Simulation summary

At the DFT (r2SCAN) level, K3Sc2PuS6 in C2/m shows an electron mass 2° off the a-axis of 25 m₀.
At the r2SCAN+rVV10 level, Ba6S5F in C2/m shows a bulk elastic modulus of 44 GPa.
At the r2SCAN+U level, cobalt gallate in P4_122 shows a cobalt 3d occupation number per atom of 7.2, a cobalt 3d band centre (filled states only, valence band top at zero) of -2.45 eV, a gallium 4s occupation number per atom of 0.5, a gallium 4s band centre (filled states only, valence band top at zero) of -6.77 eV, a gallium 4p occupation number per atom of 0.7 and a gallium 4p band centre (filled states only, valence band top at zero) of -4.74 eV.
At the DFT (r2SCAN) level, CaTi2S4 in P-1 shows a plasma frequency of 1.47 eV, an RMS Fermi velocity of 3.13 ×10⁵ m/s, an interconnect figure of merit ρλ of 75.8 ×10⁻¹⁶ Ω m², a lowest free-carrier plasma energy of 0.18 eV, a largest principal plasma frequency of 2.52 eV and a product of bulk resistivity and mean free path (ρ0λ) along the optimal axis of 26.3 ×10⁻¹⁶ Ω m².
At the DFT (r2SCAN) level, SrPdCuGa in R3m shows a 4d-projected local density of states at the Fermi level per eV per strontium atom of 0.34, a 4d-projected local density of states at the Fermi level per eV per palladium atom of 0.22, a 3d-projected local density of states at the Fermi level per eV per copper atom of 0.10, a 4s-projected local density of states at the Fermi level per eV per gallium atom of 0.047 and a 4p-projected local density of states at the Fermi level per eV per gallium atom of 0.77.
At the DFT (r2SCAN) level, Ni3Cu2Zn2 in C2/m shows a G of 60.7 GPa, an E-modulus of 163 GPa, a transverse contraction ratio of 0.34, a volumetric mass density of 9.02 g/cm3, a bulk modulus −V(∂P/∂V) of 169 GPa and a universal anisotropic index of 2.0.
At the DFT (r2SCAN) level, In2AlCrSe6 in C2/c shows a bulk elastic modulus of 59 GPa.
At the DFT (r2SCAN) level, VCr3 in Immm shows an elastic constant C11 of 312 GPa, an elastic constant C12 of 42.6 GPa, an elastic constant C13 of 31.4 GPa, an elastic constant C22 of 207 GPa, an elastic constant C23 of 72.2 GPa and an elastic constant C33 of 214 GPa.
At the r2SCAN+U level, BiVO(PO4) in P-1 shows an average Bader volume of Bi of 19.5 Å^3, an average Bader volume of V of 10.4 Å^3, an average Bader volume of P of 2.8 Å^3 and an average Bader volume of O of 14.1 Å^3.
According to DFT (r2SCAN), Sr2PtCu3 in Pmm2 has a total DOS at the Fermi energy calculated with SOC of 0.36 per eV per atom.
According to DFT (r2SCAN), HfNiBC in P4/nmm has an enthalpy of formation of -0.68 eV per atom.
According to r2SCAN+rVV10, Na2CeScSe4 in P2/m has an average volume per atom of 25.1 Å^3/atom.